Q: What does PBE+U give for As4GdPt3Ru3 [P-6m2]?
A: The heat of formation is -0.4 eV/atom.